compound & space group & method & result \\
\hline
KNbO2 & P-6m2 & DFT (r2SCAN) & formation energy from the elements -2.33 eV per atom \\
Li6Pd5As & P-62m & DFT (r2SCAN) & magnetization M 0.00 Bohr magnetons per atom \\
CsZnIn2P3 & Ama2 & DFT (r2SCAN) & shear elastic modulus 24 GPa; Young's modulus E 64 GPa \\
Ti4AlSiN2 & No. 51 & DFT (r2SCAN) & density 4.52 g cm⁻³; ΔE vs. competing phases 43 meV per atom; E_coh 5.88 eV per atom; D(EF) 0.40 per eV per atom \\
neodymium chromium sulfide (NdCrS3) & No. 62 & DFT (r2SCAN) & atomic volume 19.2 Å³/atom \\
Nd-Bi compound Nd2Bi & No. 139 & r2SCAN+rVV10 & shear elastic modulus 33 GPa; Young's modulus E 83 GPa \\
scandium tantalum nitride (ScTaN2) & No. 194 & DFT (r2SCAN) & bulk elastic modulus 293 GPa \\
LaNiGa2 & Cmmm & DFT (r2SCAN) & bulk elastic modulus 91 GPa \\